At the rev-vdW-DF2 level, the reaction RhO(cod)* → Rh(cod)* + O* on Rh(100) (cod: 1,5-cyclooctadiene) (remark: this method missed its lab check; the saddle has no imaginary mode on a rigid slab) shows an E_a from the adsorbed reactant of 0.17 eV.
At the rev-vdW-DF2 level, the reaction IrCp(CO)2* → Ir(CO)2* + (Cp)* on Ir(111) precovered with 1.2 (Cp) per nm² (1.61 nm² cell) (remark: this method missed its lab check on clean surfaces' barriers; an adsorbate's ring lies on the surface, and has nearly left its metal) shows an E_a from the adsorbed reactant of 0.51 eV.